Calculated properties

Hf3NbAl2C2 [P3m1, trigonal], neutral carbon antisite on the aluminum site (next to 6 Al and 6 Hf), 32-atom host supercell, chemical potentials taken from the elemental phases | r2SCAN meta-GGA | defect formation enthalpy ΔH_f: 3.3 eV
Mg3Cd3Zn2O8 [C2/m], neutral O vacancy (site 3 of 4), 32-atom cell, from the pure elements | r2SCAN+D3(BJ) | defect formation enthalpy ΔH_f: 4.3 eV
Ni3Ga7 [Im-3m, cubic], neutral nickel vacancy, gallium-rich, 40 atoms/cell | SOGGA (remark: doubtful: it includes the strain energy of another functional's geometry) | defect formation enthalpy ΔH_f: 0.4 eV
ScAgTe2 [R3m], neutral Te vacancy (6-fold site), 28-atom cell, from the pure elements | r2SCAN meta-GGA | defect formation enthalpy ΔH_f: 2.1 eV
SnPt3S3Se5 [Pm, monoclinic], neutral tin antisite on the platinum site (next to 3 S and 3 Se), 24-atom host supercell, chemical potentials taken from the elemental phases | rev-vdW-DF2 (remark: doubtful: it includes the strain energy of another functional's geometry) | defect formation enthalpy ΔH_f: 0.4 eV
LaGe5 [Immm], neutral La vacancy, 24-atom cell, Ge-rich | HSE06 hybrid DFT (remark: doubtful: it includes the strain energy of another functional's geometry) | defect formation enthalpy ΔH_f: 3.0 eV
Hf2Mo4CN5 [C2], neutral Mo vacancy (site 2 of 2), 36-atom cell, from the pure elements | DFT (PBEsol) | defect formation enthalpy ΔH_f: 1.7 eV
Al8P6AsSb [Amm2], neutral As-on-P antisite (site 3 of 3), 32-atom cell, from the pure elements | DFT (PBEsol) | defect formation enthalpy ΔH_f: 0.2 eV